DFT results

Crystal & Symmetry & Case & Method & Remark & Substitution energy [eV] \\
\hline
tetragonal NiGa$_5$ intermetallic & I4/mcm, no. 140 & substitutional Co impurity at the Ni site (Co$_{\mathrm{Ni}}$), substitution level 1/4 & PBEsol & doubtful & 0.1 \\